First-principles data

compound; system; theory; remark; (+2/+1) charge transition level above the VBM of amorphous Al2O3 [eV]; (+1/0) charge transition level above the VBM of amorphous Al2O3 [eV]
oxygen vacancy with incorporated nitrogen near the interface between amorphous Al2O3 and the amorphous SiO2 beneath it; 1.2 Å into the amorphous Al2O3 from interface 1; TASK; "one site in one model; the glass itself may hold the carrier; includes a wider rearrangement of the stack; the same calculation in HSE06 missed its lab check"; 0.52; 0.75